Calculations on a surface O atom (bonded to 2 Hf, and to Al of the adsorbate; 0.1 Å above the adsorbate-free surface's top heavy atom; one of 2 alike) beside reacted AlMe2(OiPr) (split into C4H10AlO (on Hf and O) and CH3 (on Hf)) on clean (001) face of HfO2 in the monoclinic phase (coverage 0.95 per nm²) with r²SCAN+rVV10 (remark: the surface is metastable, as it has a lower form; other products may be lower) yield a shortest O–Hf bond length of 2.11 Å, a longest O–Hf bond of 2.19 Å and a d(O–Al_ads) of 1.81 Å.